r²SCAN gives the 18 Zn atoms in amorphous InGaZnO_x (In/Ga/Zn molar ratio 1/2/1) (defect-free, quenched sample 6) (remark: not checked against measurements; a learned potential made the glass) an initial-state contribution to the zinc 1s binding-energy shift, averaged over the 13 atoms bonded to 4 O and referenced to the average of all zinc atoms of 0.05 eV and an initial-state contribution to the zinc 1s binding-energy shift, averaged over the 5 atoms bonded to 5 O and referenced to the average of all zinc atoms of -0.13 eV.